When ZrSn2O6 (P-31m) is calculated with PBEsol, the shear modulus (Hill average) is 94.94 GPa, the Young's modulus (Hill average) is 244.7 GPa, the elastic constant C11 is 337.1 GPa, the elastic constant C12 is 155.9 GPa and the elastic constant C13 is 142.3 GPa. We ran HISS on CaYIr2Ga (Imm2, no. 44) and found that its volume is 20 Å³/atom.